Calculated properties

When K4Ce3S8 (space group R-3m) is calculated with r²SCAN+SOC, the VB spin splitting is 0.00 meV, the valence-band spin-splitting coefficient α is 0.00 eV Å, the SOC-induced conduction-band spin splitting is 0.00 meV and the spin-splitting parameter α of the conduction band is 0.00 eV Å.
When SrAu2SiSe4 (space group I222) is calculated with r²SCAN+SOC, the VB spin splitting is 22 meV, the valence-band spin-splitting coefficient α is 0.29 eV Å, the SOC-induced conduction-band spin splitting is 0.00 meV and the spin-splitting parameter α of the conduction band is 0.20 eV Å.
When YK2RbCl6 (space group R3) is calculated with r²SCAN+SOC, the VB spin splitting is 19 meV and the SOC-induced conduction-band spin splitting is 26 meV.
We ran r²SCAN+SOC on C$_{16}$H$_{15}$NO$_5$ (space group P2$_1$) and found that its VB spin splitting is 0.00 meV and its SOC-induced conduction-band spin splitting is 0.00 meV.